formula, system, method, remark, result
"fluorinated monoclinic HfO2(001), with 7.6 bridging F per nm², then modified (O replaced by 2 F: 0.9 per nm²)", "recoil ejection of HfF from the surface, kick along the outward normal to the group HfF as a whole, which has 3 Hf-O and 3 Hf-F bonds to the surface and whose Hf lies 1.70 Å below the highest atom, 1.06 nm² cell at 0 K, one trajectory after a recoil of 16.03 eV, the departing fragment being the kicked atoms with any ligands that hung on them, less any that have broken away", r2SCAN molecular dynamics, "may be off, as the trajectory didn't conserve energy well", sphere-projected magnetic moment of the leaving fragment at 140.45 fs 0.00 μ_B; sphere-projected magnetic moment of the leaving fragment at 171.56 fs 0.00 μ_B; sphere-projected magnetic moment of the leaving fragment at 201.56 fs 0.00 μ_B; sphere-projected magnetic moment of the leaving fragment at 231.56 fs 0.00 μ_B; sphere-projected magnetic moment of the leaving fragment at 266.17 fs 0.00 μ_B; sphere-projected magnetic moment of the leaving fragment at 303.17 fs 0.00 μ_B
rearranged form of amorphous Al2O3 with F, "recoil ejection of AlF from the surface, kick along the outward normal to the group AlF as a whole with ligands that it shared with its neighbours, which has 3 Al-O and 1 F-Al bonds to the surface and whose Al lies 2.74 Å below the highest atom, 1.11 nm² cell at 0 K, one trajectory after a recoil of 20.1 eV, the departing fragment being the kicked atoms with any ligands that hung on them, less any that have broken away", r2SCAN molecular dynamics, a learned potential made the glass, sphere-projected magnetic moment of the leaving fragment at 5.92 fs 0.00 μ_B; sphere-projected magnetic moment of the leaving fragment at 12.05 fs 0.00 μ_B; sphere-projected magnetic moment of the leaving fragment at 18.43 fs 0.00 μ_B; sphere-projected magnetic moment of the leaving fragment at 24.96 fs 0.00 μ_B; sphere-projected magnetic moment of the leaving fragment at 33.74 fs 0.00 μ_B; sphere-projected magnetic moment of the leaving fragment at 43.86 fs 0.00 μ_B
initially clean Al(111) with 29.0 H atoms added per nm², "recoil ejection of Al from the surface, kick along the outward normal to the Al atom, which has 6 Al-H and 1 Al-Al bonds to the surface and lies 1.93 Å below the highest atom, 0.83 nm² cell at 0 K, one trajectory after a recoil of 6.317 eV, the departing fragment being the kicked atoms with any ligands that hung on them, less any that have broken away", r2SCAN molecular dynamics, -, sphere-projected magnetic moment of the leaving fragment at 87.12 fs 0.00 μ_B; sphere-projected magnetic moment of the leaving fragment at 118.08 fs 0.00 μ_B; sphere-projected magnetic moment of the leaving fragment at 161.26 fs 0.00 μ_B
reconstructed OH-terminated amorphous InGaZnO4 surface with 3.4 HCl/nm² added, "recoil ejection of ZnCl from the surface, centre-of-mass kick of 5.227 eV on ZnCl along the outward normal, anchored by 2 Zn-O bonds, Zn 1.08 Å under the highest atom, 1.16 nm² cell, 0 K, one trajectory, fragment defined as the kicked atoms plus attached ligands, excluding any that came off", r2SCAN molecular dynamics, "may be off, as the trajectory didn't conserve energy well; a learned potential made the glass", sphere-projected magnetic moment of the leaving fragment at 16.3 fs 0.00 μ_B; sphere-projected magnetic moment of the leaving fragment at 34.3 fs 0.00 μ_B; sphere-projected magnetic moment of the leaving fragment at 56.8 fs 0.00 μ_B; sphere-projected magnetic moment of the leaving fragment at 85.3 fs 0.00 μ_B; sphere-projected magnetic moment of the leaving fragment at 121.3 fs 0.00 μ_B; sphere-projected magnetic moment of the leaving fragment at 167.8 fs 0.00 μ_B